crystal; case; functional; remark; result
clean In0.5Ga0.5As(110) surface after uptake of 4.1 Cl atoms/nm²; 1.46 nm² cell; r2SCAN+rVV10; "a rebuilt layer, which a real surface needn't reach; the alloy is an ordered stand-in; this method missed its lab check on level shifts"; "valence band maximum of the slab's upper half relative to vacuum -6.40 eV; lowest unoccupied state in the upper half of the slab, referenced to the vacuum level -5.17 eV"
water-induced Mo–O bond scission in aqueous MoO2(OH)-OMoO2OH (a molecular model of MoO3); 3 further explicit waters, in pure water, hydrolysis; PBE0-D3(BJ)/SMD//B3LYP-D4; "this method missed its lab check; the change with temperature is unreliable; the metal has fewer neighbors than in many solids, so may react far more easily than its film; the metal may hold too few waters; ωB97M-V's barriers on metals are below measured ones; forms with a further bridge, which can be much lower, were left out"; "log10 of the reaction rate per bond in 1/s from the Eyring equation for pure water at 80 °C 8.2; log10 of the reaction rate per bond in 1/s from the Eyring equation for pure water at 160 °C 7.3"
GaN(0001) with Cl at three quarters of a monolayer relative to the top Ga layer; reaction Ga(OH)* + Cl* + H2O(g) → Ga(OH)2* + HCl(g) at a top Ga atom (originally bonded to 3 N and 2 Cl), 1.05 nm² cell; ωB97M-V//r2SCAN+rVV10; "not checked against measurements; the polar slab has an unscreened field"; ligand-uptake reaction energy 0.28 eV
pristine anatase TiO2(101); C atom (bonded to 2 O and C) of intact adsorbed CF3COOH, coverage 0.86 per nm²; HSE06 ΔSCF on r2SCAN+rVV10 geometries; "its lab check passed, but had no case like this; less sure, as electrons probably drifted into a level that the hole pulls down"; BE(C 1s) relative to E_vac of the surface prior to adsorption (single-line experimental calibration) 295.50 eV
HfF4(-111); reaction Hf* + 4 F* + 4 Hacac(g) → Hf vacancy + Hf(acac)4(g) + 4 HF(g) at a top Hf atom (originally bonded to 6 F), 1.78 nm² cell; RPBE//r2SCAN+rVV10; r2SCAN+rVV10 missed its lab check on which materials etch; ΔE_overall per atom removed 3.05 eV
zinc-blende gallium(III) arsenide; Pt interstitial (Pt(i)), charge +1, spin 1/2, about C1 symmetry, nucleus: As with 4 Ga at 2.41 to 2.47 Å, 3.93 Å from the atom with the most spin; HSE06; "the isotropic part lacks core polarization; in a test radical the isotropic part was over 25% off the all-electron value"; "isotropic hyperfine coupling to arsenic-75 19.4 MHz; axial hyperfine interaction parameter b for ⁷⁵As (where A∥ = a + 2b) 11.5 MHz"
an O vacancy near the interface of HfO2/SiO2 on Si(001) (model 2); 1.6 Å into the amorphous SiO2 from interface 3, the second interface of SiO2 with HfO2, at a site bonded to 1 Hf + 2 Si; HSE06; "one site in one model; one charge is only metastable; the defect moves or rebonds away from this site; not converged with the cell's size; this method missed its lab check"; "(+2/+1) charge transition level above the Si VBM 1.20 eV; separation of the Si conduction-band bottom from the +2/+1 charge-state transition level, E_CBM − ε -0.07 eV; E(+2/+1) − E_V, with E_V of amorphous HfO2 3.94 eV; trap depth below the conduction band of amorphous HfO2, +2/+1 transition 1.61 eV; E(+2/+1) − E_V, with E_V of amorphous SiO2 4.81 eV; trap depth below the conduction band of amorphous SiO2, +2/+1 transition 2.66 eV"
Al(111) (clean); band of the Al-C stretch of C bonded to Al and O (one mode per cell) at the reacting site after the step Ru(dmbd)(CO)3 → Ru(dmbd)(CO)2* + CO* (dmbd = 2,3-dimethylbutadiene), 1.1 nm² cell; rev-vdW-DF2; the product may have lower forms; mean length of the bonds involved in the stretch 2.011 angstrom
cleavage by aqueous HCl of the Ge–N bond in a GeF3-NH2 cluster modeling the oxidized surface of germanium nitride; 3 further explicit waters, etchant at 1 mol/L, its parts already together, associative path; ωB97M-V/SMD//B3LYP-D4; this method missed its lab check; "electronic energy of the fourth transition state relative to the separated reactants (Ge-N breaks and 3 H transfers) -64.1 kJ/mol; ΔE_elec of the product complex vs. separated reactants -146.2 kJ/mol"
Cu(111) (clean surface); "N atom (in a molecule with no bond to the surface; bonded to H and 2 C) of intact adsorbed pyrrole, coverage 1.14 per nm²"; RPBE ΔSCF on r2SCAN+rVV10 geometries; "its lab check passed, but had no case like this; a charge-transfer final state, so the main line may lie higher"; N 1s binding energy (referenced to the Fermi level, calibrated to one measured line) 400.44 eV
interstitial H near the Al2O3/Al0.25Ga0.75N(0001) interface; 2.4 Å into the Al0.25Ga0.75N from interface 2, the N face, (000-1), of Al0.25Ga0.75N against Al2O3, bonded to 1 N at charge +1, bonded to 2 Al + 1 Ga at charge -1; r²SCAN; "one site in one model; the same calculation in HSE06 missed its lab check"; effective correlation energy U_eff at charge state 0 -2.48 eV
reaction Ni(CH2CHCH2)(Cp)* → Ni(CH2CHCH)(Cp)* + H* on Ni-terminated δ-Ni2Si(100) (axes b < a < c) precovered with 5.7 CH3 per nm²; 1.05 nm² cell; harmonic transition-state theory on optB88-vdW//rev-vdW-DF2; "the same calculation in rev-vdW-DF2 missed its lab check on clean surfaces' barriers; the layer rearranges into a higher form than its reference, and a lower one may exist; may be too fast, as any rise to the separated fragments isn't counted"; "lg(k_fwd/s⁻¹) at 200 °C 3.4; lg(k_fwd/s⁻¹) at 300 °C 5.0; lg(k_fwd/s⁻¹) at 400 °C 6.1; log10(reaction probability per collision from the gas) at 300 °C, site blocking by the layer ignored -5.3"